DFT results

We ran r2SCAN+rVV10 on NbO2(ClO2) [P1] and found that its formation energy is -1.5 eV/atom.

We ran r2SCAN on SrGe2P2 [P42mc] and found that its formation energy is -0.6 eV/atom.

We ran r2SCAN+rVV10 on Sb3Te [P-3m1] (NSP calculation) and found that its formation energy is 0.0 eV/atom.

When NaWO2N [I4cm] is calculated with r2SCAN+rVV10, the formation energy is -1.7 eV/atom.